Crystal & Symmetry & System & Method & out-of-plane strain ε$_⊥$ for the (11-20) orientation [%] \\
\hline
S$_2$SeZn$_3$ & P3m1 & under biaxial strain of -1.2% in the (11-20) plane & DFT (PBE) & 0.886 \\